Simulation summary

Task: estimate the r2SCAN+rVV10 result for 4H-SiC(000-1), with one H on each top C atom, after adsorbing 6.1 O per nm² (0.98 nm² cell) (remark: a rebuilt layer, which a real surface needn't reach; from a provisional projection; on the hexagonally stacked one of this polytype's two terraces; this coverage is unstable against its neighbours, or a lower structure was missed).
Answer: mean ICOHP of the intact back bonds to C before the modification (lifted surface Si bonded to 3 O of the added atoms) -7.27 eV and mean ICOHP of the intact back bonds to C after the modification (lifted surface Si bonded to 3 O of the added atoms) -7.90 eV